Calculated properties

MoOBr2I2 (C2/m); r2SCAN+rVV10; Mo-site bond length averaged over the 2 nearest neighbours: 1.873 Å